{"formula": "Si_C near the nitrided SiO2/4H-SiC(11-20) interface", "case": "6.8 Å inside the 4H-SiC as measured from interface 2, site with 4 bonds to Si", "xc": "TASK", "remark": "one site in one model; the same calculation in HSE06 missed its lab check", "transition level above valence band of 4H-SiC (+1/0) [eV]": 0.07}